ilmenite sodium antimonate [R-3]
functional: r²SCAN
density: 4.94 g/cm³
energy above competing phases: -86 meV/atom
cohesive energy: 4.22 eV/atom
experiment: density 4.82 g/cm³ (brizziite, specific gravity)